Simulation summary

[ωB97M-V//r2SCAN+rVV10] β-ZrF₄(1̄11) surface, reaction Zr* + 4 F* + CH3OH(g) → Zr vacancy + ZrF3(OCH3)(g) + HF(g) at a top Zr atom (originally bonded to 6 F), 1.80 nm² cell (remark: r2SCAN+rVV10 missed its lab check on which materials etch): overall ΔE per removed atom = 3.09 eV
[ωB97M-V//r2SCAN+rVV10] bulk NiCl2 (R-3m), etch reaction NiCl2(s) + 2 CH3OH(g) → Ni(OCH3)2(g) + 2 HCl(g) (remark: only r2SCAN+rVV10 has a lab check's verdict): overall ΔE per removed atom = 4.20 eV
[r2SCAN+rVV10] LaF3(0001), reaction La* + 3 F* + Hhfac(g) → La vacancy + LaF2(hfac)(g) + HF(g) at a top La atom (originally bonded to 9 F), 1.33 nm² cell (remark: this method missed its lab check on which materials etch): overall ΔE per removed atom = 5.79 eV
[rev-vdW-DF2//r2SCAN+rVV10] amorphous HfO2 with 6.7 F per nm², reaction Hf* + 4 F* + 2 Hacac(g) → Hf vacancy + HfF2(acac)2(g) + 2 HF(g) at a top Hf atom (originally bonded to 5 F and 1 O), 1.19 nm² cell (remark: r2SCAN+rVV10 missed its lab check on which materials etch; one patch of a glass that a learned potential made; the surface is metastable, as it has a lower form): overall ΔE per removed atom = 3.05 eV
[rev-vdW-DF2//r2SCAN+rVV10] amorphous HfF₄, reaction Hf* + 4 F* + 3 Zn(C2H5)2(g) → Hf vacancy + HfF(C2H5)3(g) + 3 ZnF(C2H5)(g) at a top Hf atom (originally bonded to 6 F), 1.39 nm² cell (remark: r2SCAN+rVV10 missed its lab check on which materials etch; one site of one small amorphous model): overall ΔE per removed atom = 5.71 eV
[HSE06-D3(BJ)//r2SCAN+rVV10] fluorinated hexagonal wurtzite (P6_3mc) ZnO(101̄0) with 11.9 F/nm², reaction Zn* + 2 F* + PEt3(g) → Zn vacancy + ZnF2(PEt3)(g) at a top Zn atom (originally bonded to 4 F and 1 O), 1.34 nm² cell (remark: not checked against measurements; the surface is metastable, as it has a lower form): overall ΔE per removed atom = 1.37 eV
[HSE06-D3(BJ)//r2SCAN+rVV10] HfF₄ (100) surface, reaction Hf* + 4 F* + 4 SiCl4(g) → Hf vacancy + HfCl4(g) + 4 SiFCl3(g) at a top Hf atom (originally bonded to 6 F), 1.52 nm² cell (remark: r2SCAN+rVV10 missed its lab check on which materials etch): overall ΔE per removed atom = 1.98 eV
[rev-vdW-DF2//r2SCAN+rVV10] bulk crystalline CoCl₂ (R-3m), etch reaction CoCl2(s) + HBr(g) → CoClBr(g) + HCl(g) (remark: only r2SCAN+rVV10 has a lab check's verdict): overall ΔE per removed atom = 1.76 eV
[rev-vdW-DF2//r2SCAN+rVV10] fluorinated monoclinic HfO2(-111), with 18.3 F per nm², reaction Hf* + 4 F* + 4 Sn(acac)2(g) → Hf vacancy + Hf(acac)4(g) + 4 SnF(acac)(g) at a top Hf atom (originally bonded to already come out onto the surface, 6.3 Å from its site, and has 6 F), in a rebuilt form of the surface, 1.31 nm² cell (remark: r2SCAN+rVV10 missed its lab check on which materials etch; the surface has many rebuilt forms, and lower ones may exist; the surface is metastable, as it has a lower form): overall ΔE per removed atom = 1.55 eV
[rev-vdW-DF2//r2SCAN+rVV10] bulk InF3 (R-3c), etch reaction InF3(s) + CH3OH(g) → InF2(OCH3)(g) + HF(g) (remark: only r2SCAN+rVV10 has a lab check's verdict): overall ΔE per removed atom = 3.17 eV
[HSE06-D3(BJ)//r2SCAN+rVV10] α-AlF₃ (011̄2) surface with one additional AlF₃ unit on it, reaction Al* + 3 F* + 3 Sn(acac)2(g) → Al(acac)3(g) + 3 SnF(acac)(g) at the added Al atom (originally bonded to 5 F), 1.92 nm² cell (remark: r2SCAN+rVV10 missed its lab check on which materials etch): overall ΔE per removed atom = 1.33 eV
[RPBE//r2SCAN+rVV10] NiF2(110), reaction Ni* + 2 F* + Al(CH3)3(g) → Ni vacancy + NiF(CH3)(g) + AlF(CH3)2(g) at a top Ni atom (originally bonded to 5 F), 1.20 nm² cell (remark: r2SCAN+rVV10 missed its lab check on which materials etch): overall ΔE per removed atom = 1.90 eV
[r2SCAN+rVV10] LiF(100), reaction Li* + F* + SiCl4(g) → Li vacancy + LiCl(g) + SiFCl3(g) at a top Li atom (originally bonded to 5 F), 1.18 nm² cell (remark: this method missed its lab check on which materials etch): overall ΔE per removed atom = 3.25 eV
[HSE06-D3(BJ)//r2SCAN+rVV10] amorphous Al₂O₃ surface with an F coverage of 7.2 nm⁻², reaction Al* + 3 F* + 2 Hacac(g) → Al vacancy + AlF(acac)2(g) + 2 HF(g) at a top Al atom (originally bonded to 2 O and 2 F), 1.11 nm² cell (remark: r2SCAN+rVV10 missed its lab check on which materials etch; one patch of a glass that a learned potential made; the surface is metastable, as it has a lower form): overall ΔE per removed atom = 2.11 eV
[RPBE//r2SCAN+rVV10] fluorinated anatase TiO2(101), with 10.3 F per nm², reaction Ti* + 4 F* + 2 HCl(g) → Ti vacancy + TiF2Cl2(g) + 2 HF(g) at a top Ti atom (originally bonded to 4 O and 2 F), 1.16 nm² cell (remark: r2SCAN+rVV10 missed its lab check on which materials etch): overall ΔE per removed atom = 1.68 eV
[r2SCAN+rVV10] YF3(010), reaction Y* + 3 F* + 3 Hacac(g) → Y vacancy + Y(acac)3(g) + 3 HF(g) at a top Y atom (originally bonded to 8 F), 1.66 nm² cell (remark: this method missed its lab check on which materials etch): overall ΔE per removed atom = 5.18 eV
[r2SCAN+rVV10] 5-fold site on the ScF₃(100) surface, reaction Sc* + 3 F* + SiBr4(g) → Sc vacancy + ScF2Br(g) + SiFBr3(g) at a top Sc atom (originally bonded to 5 F), 1.62 nm² cell (remark: this method missed its lab check on which materials etch; the vacancy's form may be peculiar to r2SCAN+rVV10): overall ΔE per removed atom = 4.92 eV
[r2SCAN+rVV10] MgF₂ (110) surface, reaction Mg* + 2 F* + 2 NH3(g) → Mg vacancy + MgF2(NH3)2(g) at a top Mg atom (originally bonded to 5 F), 1.58 nm² cell (remark: not checked against measurements): overall ΔE per removed atom = 3.90 eV
[r2SCAN+rVV10] amorphous AlOF, reaction Al* + 3 F* + 3 SiI4(g) → Al vacancy + AlI3(g) + 3 SiFI3(g) at a top Al atom (originally bonded to 4 F and 2 O), in a rebuilt form of the surface, 1.39 nm² cell (remark: this method missed its lab check on which materials etch; one site of one small amorphous model): overall ΔE per removed atom = 4.83 eV
[ωB97M-V//r2SCAN+rVV10] bulk ZnF2 (P42/mnm), etch reaction ZnF2(s) + 2 C2H6(g) → Zn(C2H5)2(g) + 2 HF(g) (remark: only r2SCAN+rVV10 has a lab check's verdict): overall ΔE per removed atom = 4.69 eV
[rev-vdW-DF2//r2SCAN+rVV10] Ir(111) with a single adatom, reaction Ir* + Hacac(g) → Ir(acac)(g) + 0.5 H2(g) at the added Ir atom (originally bonded to 3 Ir), 1.59 nm² cell (remark: not checked against measurements; its electronic state is in doubt): overall ΔE per removed atom = 3.55 eV
[RPBE//r2SCAN+rVV10] bulk Cu crystal (Fm-3m), etch reaction Cu(s) + 2 HCl(g) + N2H4(g) → CuCl2(N2H4)(g) + H2(g) (remark: only r2SCAN+rVV10 has a lab check's verdict): overall ΔE per removed atom = 0.01 eV
[HSE06-D3(BJ)//r2SCAN+rVV10] fluorine-passivated β-Ga₂O₃(010) with 11.6 fluorine atoms per nm², reaction Ga* + 3 F* + HCl(g) → Ga vacancy + GaF2Cl(g) + HF(g) at a top Ga atom (originally bonded to 3 F and 2 O), 1.37 nm² cell (remark: r2SCAN+rVV10 missed its lab check on which materials etch; the surface is metastable, as it has a lower form): overall ΔE per removed atom = 3.88 eV
[RPBE//r2SCAN+rVV10] bulk crystalline MgO (Fm-3m), etch reaction MgO(s) + 2 HCOOH(g) → Mg(HCOO)2(g) + H2O(g) (remark: only r2SCAN+rVV10 has a lab check's verdict): overall ΔE per removed atom = 0.31 eV
[rev-vdW-DF2//r2SCAN+rVV10] Ru(0001) with a single adatom, reaction Ru* + 2 HCl(g) + PMe3(g) → RuCl2(PMe3)(g) + H2(g) at the added Ru atom (originally bonded to 3 Ru), 1.57 nm² cell (remark: not checked against measurements; another spin state is close in energy; its electronic state is in doubt): overall ΔE per removed atom = -0.46 eV